First-principles data

An O atom (bonded to H and C, and to Al of the surface) of intact adsorbed EtOH on clean a-Al2O3 slab (surface coverage 0.90 nm⁻²) was studied in r²SCAN+rVV10 (remark: one small patch, and a learned potential made the glass; at best metastable, as a reacted form is lower), where its bond length O-H equals 0.97 Å, its bond length O-C equals 1.46 Å, its bond length O-Al (to the surface) equals 1.91 Å and its height above the adsorbate-free surface's top heavy atom equals 1.5 Å.
Within r²SCAN+rVV10, a surface O atom (bonded to H and 3 Zn; donating an H bond to O; 1.8 Å below the adsorbate-free surface's top heavy atom) beside reacted acetylacetone (enol) (split into C5H7O2 (on Zn) and H (on O)) on hydroxylated wurtzite ZnO(10-10) with 3.0 terminal OH, 3.0 bridging OH and 3.0 H2O per nm² (surface coverage 0.75 nm⁻²) (remark: other products may be lower) is found to have a bond length O-H of 0.97 Å, a shortest bond length O-Zn of 1.96 Å, a longest bond length O-Zn of 2.17 Å and a hydrogen-bond length from H to its acceptor (donated to O) of 2.07 Å.
Within r²SCAN+rVV10, a surface O atom (bonded to H and Zr, and to In of the adsorbate; accepting an H bond from O; 0.3 Å below the adsorbate-free surface's top heavy atom) beside the adsorbed product of the step O-H* + InMe3 → O-InMe2* + CH4 on hydroxylated monoclinic ZrO2(-111), with 2.3 terminal OH, 2.3 bridging OH and 2.3 H2O per nm² (coverage 0.75 per nm²) (remark: the product may have lower forms) is found to have a bond length O-H of 0.97 Å, a bond length O-Zr of 2.19 Å, a bond length O-In (to the adsorbate) of 2.21 Å and a hydrogen-bond length from H to its acceptor (accepted from O) of 2.01 Å.
Within r²SCAN+rVV10, a surface O atom (bonded to H and Hf, and to Zn of the adsorbate; level with the adsorbate-free surface's top heavy atom) beside the adsorbed product of the step O-H* + ZnEt2 → O-ZnEt* + C2H6 on HfO2(-111) (monoclinic, hydroxylated, 2.3 terminal OH + 2.3 bridging OH + 2.3 H2O per nm²) (surface coverage 0.76 nm⁻²) (remark: the product may have lower forms) is found to have a bond length O-H of 0.96 Å, a bond length O-Hf of 2.12 Å and a bond length O-Zn (to the adsorbate) of 1.96 Å.
The O(As)–H(i) pair in aluminium arsenide (charge state +2, Cs symmetry) was studied in PBEsol at r²SCAN's lattice, where its bond length O-H (at the defect, 64-site cell, one k-point) equals 0.995 Å.
Within r²SCAN+rVV10, an O atom (bonded to H and C, and to Pt of the surface) of intact adsorbed MeOH on clean Pt(111) surface (surface coverage 0.94 nm⁻²) is found to have a bond length O-H of 0.97 Å, a bond length O-C of 1.44 Å, a bond length O-Pt (to the surface) of 2.27 Å and a height above the adsorbate-free surface's top heavy atom of 2.3 Å.
Within r²SCAN+rVV10, an O atom (bonded to H and O, and to Ti of the surface; donating an H bond to O) of intact adsorbed H2O2 on TiO2(101) (anatase, clean surface) (surface coverage 0.86 nm⁻²) is found to have a bond length O-H of 0.98 Å, a bond length O-O of 1.44 Å, a bond length O-Ti (to the surface) of 2.25 Å, a hydrogen-bond length from H to its acceptor (donated to O) of 2.17 Å and a height above the adsorbate-free surface's top heavy atom of 1.2 Å.
An O atom (in HMnO; bonded to H and Mn; accepting an H bond from O) of the adsorbed product of the step O-Mn(EtCp)* + H2O → O-Mn(OH)* + EtCpH (earlier: Mn(EtCp)2 binds at O-H and loses EtCp as EtCpH) on α-cristobalite SiO2(101) with 4.9 single silanols per nm² (coverage 0.61 per nm²) was studied in r²SCAN+rVV10 (remark: the product may have lower forms), where its bond length O-H equals 0.96 Å, its bond length O-Mn equals 1.90 Å, its hydrogen-bond length from H to its acceptor (accepted from O) equals 1.55 Å and its height above the adsorbate-free surface's top heavy atom equals 1.5 Å.